DFT results

MgNi4Zn in F-43m, no. 216, neutral interstitial B atom, supercell size: 24 atoms; DFT (r2SCAN); density of states within about 0.4 eV of the Fermi level 0.847 states/eV per atom
Zr3NbAl2C2 in P3m1, neutral Al vacancy (next to 6 Al, 3 Nb and 3 Zr), 32-atom cell; DFT (r2SCAN); density of states within about 0.4 eV of the Fermi level 0.454 states/eV per atom
ZrGe in Pnma, no. 62, Ge-site Ga, 1 of 16 replaced; HSEsol; density of states within about 0.4 eV of the Fermi level 0.270 states/eV per atom
HfZr3N4 in P-6m2, no. 187; DFT (LDA); density of states within about 0.4 eV of the Fermi level 0.268 states/eV per atom
Mg2Ni3As in R-3m, no. 166, Ni-site Mn, 1 of 12 replaced; AM05; density of states within about 0.4 eV of the Fermi level 0.516 states/eV per atom; spin polarisation near the Fermi level -2.79 %; net spin moment of the cell 2.534 μB; largest spin moment on one atom 2.741 μB
Ta2W2S7Se in Cm, no. 8, S-site Sb (site 7 of 7), 1 of 21 replaced; DFT (LDA); density of states within about 0.4 eV of the Fermi level 0.361 states/eV per atom
TiNbMo in P3m1, no. 156, Mo-site Ta, 1 of 9 replaced; hybrid DFT (HSE06); density of states within about 0.4 eV of the Fermi level 0.868 states/eV per atom
Cu3AsS4 in P-43m, no. 215; DFT (LDA); density of states within about 0.4 eV of the Fermi level 0.376 states/eV per atom
TiTaW4 in Cmmm, no. 65, Ti-site vanadium, 1 of 6 replaced; r2SCAN+D3(BJ); density of states within about 0.4 eV of the Fermi level 0.656 states/eV per atom
Cr2MoVO6 in R3, no. 146, Cr-site Sb (site 2 of 2), 1 of 8 replaced; DFT (r2SCAN); density of states within about 0.4 eV of the Fermi level 0.207 states/eV per atom; spin polarisation near the Fermi level -97.95 %; net spin moment of the cell 1 μB; largest spin moment on one atom 2.580 μB
Hf3S3Se2Te in P3m1, no. 156, Te-site Cl, 1 of 4 replaced; rMS-RPBEl; density of states within about 0.4 eV of the Fermi level 0.232 states/eV per atom
LaAu6Si2 in P4/mmm, no. 123, neutral interstitial La, supercell size: 36 atoms; HISS; density of states within about 0.4 eV of the Fermi level 0.282 states/eV per atom
MgZrPdCu in F-43m, no. 216, neutral Mg-on-Pd antisite, supercell size: 32 atoms; r2SCAN+SOC; density of states within about 0.4 eV of the Fermi level 0.598 states/eV per atom
Ca2CuGe2 in C2/m, no. 12, Ca-site Ta (11-fold site), 1 of 12 replaced; DFT (r2SCAN); density of states within about 0.4 eV of the Fermi level 0.292 states/eV per atom
Y6Rh5Ga in C2/m, no. 12, neutral interstitial C atom, supercell size: 24 atoms; DFT-PBEsol; density of states within about 0.4 eV of the Fermi level 0.516 states/eV per atom
Zr2PS2 in R-3m, no. 166, S-site C, 1 of 14 replaced; r2SCAN+D3(BJ); density of states within about 0.4 eV of the Fermi level 0.259 states/eV per atom
Pt9InSn2 in P4/mmm, Al substituting for Pt (site 3 of 4), 1 in 36; DFT (r2SCAN); density of states within about 0.4 eV of the Fermi level 0.332 states/eV per atom
Mn2Pd3Ag4Au2 in C2/m, no. 12; OFR2; density of states within about 0.4 eV of the Fermi level 0.365 states/eV per atom; spin polarisation near the Fermi level -23.62 %; largest spin moment on one atom 4.054 μB
Ba8AuN2 in P-1; hybrid DFT (HSE06); density of states within about 0.4 eV of the Fermi level 0.705 states/eV per atom
La7In in Fm-3m, no. 225; DFT-PBEsol; density of states within about 0.4 eV of the Fermi level 1.371 states/eV per atom
La3Ru2Zn9 in C2/m, no. 12; HISS; density of states within about 0.4 eV of the Fermi level 0.495 states/eV per atom
TiNbMo6 in P4/mmm, no. 123; DFT-PBEsol; density of states within about 0.4 eV of the Fermi level 0.638 states/eV per atom
V3Ru5 in Pbam, no. 55; MS-B86bl; density of states within about 0.4 eV of the Fermi level 0.519 states/eV per atom
1T-HfTe2 in P-3m1, no. 164; DFT (r2SCAN) (remark: doubtful); density of states within about 0.4 eV of the Fermi level 0.178 states/eV per atom
SrCa2Au in P4/mmm, no. 123, neutral missing Ca atom, supercell size: 32 atoms; DFT-PBEsol; density of states within about 0.4 eV of the Fermi level 0.893 states/eV per atom
Zr5Pb3Sn in P6_3/mcm, no. 193, Sn-site Al, 1 of 4 replaced; LAK; density of states within about 0.4 eV of the Fermi level 0.562 states/eV per atom
La2Zn4Al3Si in P-4m2, neutral Si-on-Zn antisite (site 2 of 3), 40-atom cell; r2SCAN+D3(BJ); density of states within about 0.4 eV of the Fermi level 0.253 states/eV per atom
LaN2 in I4/mmm, no. 139; LAK; density of states within about 0.4 eV of the Fermi level 0.570 states/eV per atom
Sc3CAs in Cmcm, La substituting for Sc (14-fold site), 8.33% La; r2SCAN+SOC; density of states within about 0.4 eV of the Fermi level 0.733 states/eV per atom
In5GaS8 in I-4, no. 82, neutral interstitial In, supercell size: 28 atoms; DFT-PBEsol; density of states within about 0.4 eV of the Fermi level 0.249 states/eV per atom
TiMnFe2Ir2Al2 in P-4m2; DFT-PBEsol; density of states within about 0.4 eV of the Fermi level 0.499 states/eV per atom; spin polarisation near the Fermi level 76.17 %; largest spin moment on one atom 2.750 μB
La3PdPtGe2 in C2/c, no. 15; SG4; density of states within about 0.4 eV of the Fermi level 0.855 states/eV per atom